{"compound": "atomic Cl adsorbed on Si-terminated MnP-type RhSi(011) (axes b < a < c) precovered with 3.8 (Cp) per nm²", "system": "slab cell with a surface area of 1.58 nm²", "method": "rev-vdW-DF2", "remark": "the layer rearranges into a higher form than its reference, and a lower one may exist; the search may have missed a lower arrangement of the layer", "total net Bader charge summed over the adsorbate atoms [e]": -0.74, "ΔΦ_ads [eV]": -0.12, "harmonic ν_max of the adsorbate [cm⁻¹]": 271}
{"compound": "amorphous In-Ga-Zn-O (In:Ga:Zn = 2:1:1)", "system": "O atom (bonded to 2 In, 1 Ga and 1 Zn; 3.20 Å from the defect) at an O vacancy holding two H (charge +2; as one H on metal and a hydroxyl; the missing O was bonded to 1 In, 1 Ga and 2 Zn; nearest metals In at 1.8 Å, Zn at 2.0 Å, Zn at 2.2 Å, Ga at 2.4 Å and Zn at 3.6 Å)", "method": "DFT-r2SCAN", "remark": "such values missed their lab check; a learned potential made the glass; the sign means little, as η is near 1", "oxygen-17 quadrupolar coupling C_Q [MHz]": -1.26, "asymmetry η_Q of the quadrupole coupling tensor": 0.95}
{"compound": "cobalt monosilicide", "space_group": "P2₁3, no. 198", "system": "nickel atom occupying a cobalt lattice site", "method": "PBEsol + defect scattering theory", "remark": "not checked against measurements; only the initial slope, as a whole at.% may add far less; may not be converged with the cell's size", "residual resistivity increase per at.% of defects, dilute limit [μΩ cm per at.%]": 57.5}
{"compound": "Ta2N", "space_group": "P-31m", "system": "interstitial Si", "method": "PBEsol on r2SCAN geometries", "remark": "not checked against measurements; it pushes an atom of N off its site", "dissolution energy of Si, referenced to bulk Si [eV]": 4.24}
{"compound": "neutral Hf atom interacting with a second neutral Hf atom in vacuum", "system": "lowest-energy electronic solution found", "method": "scalar-relativistic r2SCAN", "highest occupied molecular orbital (HOMO) energy at r = 0.4 Å [eV]": -3.33, "highest occupied molecular orbital (HOMO) energy at r = 0.45 Å [eV]": -2.76, "highest occupied molecular orbital (HOMO) energy at r = 0.5 Å [eV]": -5.03, "highest occupied molecular orbital (HOMO) energy at r = 0.6 Å [eV]": -5.27, "highest occupied molecular orbital (HOMO) energy at r = 0.7 Å [eV]": -5.95, "highest occupied molecular orbital (HOMO) energy at r = 0.8 Å [eV]": -4.95}
{"compound": "amorphous Ga-Zn-O with Ga:Zn = 2:1", "system": "Ga atom (neighbours O at 1.82, 1.84 and 1.93 Å; H at 1.60 Å; nearest metal Ga at 2.71 Å; 1.6 Å from the defect) at an O vacancy holding one H (charge 0; as H on metal; the missing O was bonded to 3 Ga; nearest metals Ga at 1.6 Å, Ga at 2.1 Å, Ga at 2.1 Å, Zn at 3.4 Å and Ga at 3.5 Å)", "method": "LAK on r2SCAN geometries", "remark": "a learned potential made the glass; this form is never the stable one in HSE06", "s-orbital spin population in the atom's PAW sphere [electrons]": 0.040, "p spin population ρ_p inside the atom's PAW sphere [electrons]": 0.043, "on-site d spin population (PAW sphere) [electrons]": 0.003}
{"compound": "the transition state of the gas-phase abstraction TaI5 + H → TaI4 + HI", "system": "doublet path", "method": "ωB97X-D3(BJ)", "r_Ta–I (breaking bond) [Å]": 2.65, "breaking-bond Ta-I MBO": 1.18, "length of the forming H–I bond [Å]": 2.59, "MBO of the forming H–I bond": 0.09}
{"compound": "an isolated pair of neutral O and Cd atoms", "system": "lowest electronic state found, spin-unrestricted", "method": "scalar-relativistic MP2", "remark": "unlike r2SCAN's", "twice the total spin projection (2S_z) at 2 Å": 0.00}